Computed values

| compound | system | functional | remark | shortest bond from adsorbate S to surface Hf [Å] | largest change in S-C bond length on adsorption [Å] |
|---|---|---|---|---|---|
| HexSH adsorbed on amorphous HfO2 with 6.7 OH per nm² | coverage 0.84 per nm², intact | r²SCAN+rVV10 | one small patch, and a learned potential made the glass | 2.95 | 0.013 |